Pb₅C₄Ge [I4̄m2, No. 119], +1% biaxial strain in the (001) plane, other dimensions held by DFT-PBEsol → density of electronic states g(E) within roughly 0.2 eV on either side of the Fermi level 0.143 states/eV per atom, energy relative to the unstrained structure 2.103 meV per atom, mean in-plane stress σ_∥ (positive = tensile) 1.598 GPa
TiTaWMo [Pm, No. 6] by DFT (LDA) → density of electronic states g(E) within roughly 0.2 eV on either side of the Fermi level 1.010 states/eV per atom, average Fermi velocity 4.113 10⁵ m/s
Ag₂AuIn [F4̄3m, No. 216] by WC → density of electronic states g(E) within roughly 0.2 eV on either side of the Fermi level 0.265 states/eV per atom
HfTiN [P3m1, No. 156] by WC → density of electronic states g(E) within roughly 0.2 eV on either side of the Fermi level 0.989 states/eV per atom, average Fermi velocity 2.357 10⁵ m/s
TiMo₅Ge₂ [P4̄m2, No. 115] by r²SCAN+SOC → density of electronic states g(E) within roughly 0.2 eV on either side of the Fermi level 0.447 states/eV per atom
NiSe₂ (nickel diselenide) [P3̄m1, No. 164], -1.2% biaxial strain in the (0001) plane by r²SCAN+D3(BJ) → density of electronic states g(E) within roughly 0.2 eV on either side of the Fermi level 0.431 states/eV per atom, average Fermi velocity 4.972 10⁵ m/s, energy relative to the unstrained structure 3.220 meV per atom, mean in-plane stress σ_∥ (positive = tensile) -2.437 GPa
Si2CGe [P3m1] by DFT-PBEsol → density of electronic states g(E) within roughly 0.2 eV on either side of the Fermi level 0.259 states/eV per atom, average Fermi velocity 5.483 10⁵ m/s, orientationally averaged unscreened plasma frequency 3.947 eV, ω_p (basal plane) 4.504 eV, Drude plasma frequency for light polarized along c 2.482 eV, direction-averaged resistivity scaling figure of merit (ρ_0λ) 19.41 10⁻¹⁶ Ω m²
TiMo3CN3 [Pm-3m], on the lattice of TiNb3CN3 by DFT (LDA) → density of electronic states g(E) within roughly 0.2 eV on either side of the Fermi level 0.626 states/eV per atom
Na₃HgF₆ [R3, No. 146], at 4 GPa by DFT-r2SCAN (remark: doubtful: the average over energy may be far from the value at the Fermi level itself, and can even change the other way) → density of electronic states g(E) within roughly 0.2 eV on either side of the Fermi level 0.999 states/eV per atom
RuPdCuGa [Pmmm] by TPSS → density of electronic states g(E) within roughly 0.2 eV on either side of the Fermi level 0.793 states/eV per atom, average Fermi velocity 2.935 10⁵ m/s
LaCuSb [P6₃/mmc, No. 194] by DFT-r2SCAN → density of electronic states g(E) within roughly 0.2 eV on either side of the Fermi level 0.771 states/eV per atom, orientationally averaged unscreened plasma frequency 3.143 eV, ω_p (basal plane) 3.414 eV, Drude plasma frequency for light polarized along c 2.516 eV, direction-averaged resistivity scaling figure of merit (ρ_0λ) 17.54 10⁻¹⁶ Ω m², in-plane ρλ product 15.87 10⁻¹⁶ Ω m²
CaAg₂La [Fm3̄m, No. 225], on the lattice of CaMg2La by OFR2 → density of electronic states g(E) within roughly 0.2 eV on either side of the Fermi level 0.944 states/eV per atom, average Fermi velocity 3.814 10⁵ m/s
Au₂AgZn [Cmmm, No. 65] by DFT-r2SCAN → density of electronic states g(E) within roughly 0.2 eV on either side of the Fermi level 0.273 states/eV per atom, average Fermi velocity 10.14 10⁵ m/s, orientationally averaged unscreened plasma frequency 7.907 eV, direction-averaged resistivity scaling figure of merit (ρ_0λ) 9.835 10⁻¹⁶ Ω m²
HfTa₃Nb₄ [P4/mmm, No. 123] by WC → density of electronic states g(E) within roughly 0.2 eV on either side of the Fermi level 1.558 states/eV per atom
Ge4PbC3 [P3m1] by DFT (LDA) → density of electronic states g(E) within roughly 0.2 eV on either side of the Fermi level 0.226 states/eV per atom, isotropic shear modulus μ (Hill approximation) 63.31 GPa, Young's modulus (Voigt–Reuss–Hill average) 159.9 GPa, elastic constant C11 192.8 GPa, elastic constant C12 90.69 GPa, elastic constant C13 39.46 GPa
Zr3S3Se2Te [P3m1], -0.8% biaxial strain in the (0001) plane by r²SCAN+D3(BJ) → density of electronic states g(E) within roughly 0.2 eV on either side of the Fermi level 0.183 states/eV per atom, energy relative to the unstrained structure 1.376 meV per atom, mean in-plane stress σ_∥ (positive = tensile) -1.006 GPa
Co (cobalt) [R3̄m, No. 166] by r²SCAN+SOC → density of electronic states g(E) within roughly 0.2 eV on either side of the Fermi level 0.815 states/eV per atom, largest local spin magnetic moment μ_spin 1.843 Bohr magnetons, maximum on-site orbital magnetic moment (absolute value) 0.076 Bohr magnetons [experiment: Co (P63/mmc): ordered moment = 1.72 μB (for Co, 0 K, neutron diffraction)]
Sc2NiTl [P4/mmm] by DFT-PBEsol → density of electronic states g(E) within roughly 0.2 eV on either side of the Fermi level 0.624 states/eV per atom, average Fermi velocity 4.541 10⁵ m/s, isotropic shear modulus μ (Hill approximation) 43.11 GPa, Young's modulus (Voigt–Reuss–Hill average) 111.8 GPa, elastic constant C11 158.8 GPa, elastic constant C12 50.04 GPa
V₂TaIr [P4₂/mmc, No. 131] by DFT (LDA) → density of electronic states g(E) within roughly 0.2 eV on either side of the Fermi level 0.741 states/eV per atom
Y₂NiIn [P4/mmm, No. 123] by HISS → density of electronic states g(E) within roughly 0.2 eV on either side of the Fermi level 0.372 states/eV per atom
hexagonal zirconium monoxide [P6̄2m, No. 189], +0.8% uniaxial strain along [1-100] by DFT-HSE06 → density of electronic states g(E) within roughly 0.2 eV on either side of the Fermi level 0.019 states/eV per atom, energy relative to the unstrained structure 0.811 meV per atom, applied uniaxial stress (σ > 0 for tension) 2.564 GPa
IrCu [I41/amd] by DFT-r2SCAN → density of electronic states g(E) within roughly 0.2 eV on either side of the Fermi level 0.867 states/eV per atom, average Fermi velocity 3.125 10⁵ m/s, orientationally averaged unscreened plasma frequency 4.758 eV, ω_p (basal plane) 5.033 eV, Drude plasma frequency for light polarized along c 4.155 eV, direction-averaged resistivity scaling figure of merit (ρ_0λ) 9.152 10⁻¹⁶ Ω m²
MgCu₂Ga [P4/mmm, No. 123], +3.6% shear strain between [100] and [001] by DFT-r2SCAN → density of electronic states g(E) within roughly 0.2 eV on either side of the Fermi level 0.257 states/eV per atom, average Fermi velocity 11.12 10⁵ m/s, energy relative to the unstrained structure 3.656 meV per atom, shear stress 2.412 GPa
ZrVCSi [P3̄m1, No. 164], on the lattice of TiVCSi by rVV10 → density of electronic states g(E) within roughly 0.2 eV on either side of the Fermi level 0.413 states/eV per atom